Task: estimate the TASK result for V_O + H near the interface of o-Hf₀.₅Zr₀.₅O₂(100) on amorphous SiO₂ (at a depth of 1.8 Å in orthorhombic Hf₀.₅Zr₀.₅O₂, measured from interface 2) (remark: one site in one model; the same calculation in HSE06 missed its lab check).
Answer: transition level above valence band of orthorhombic Hf0.5Zr0.5O2 (+1/-1) 4.45 eV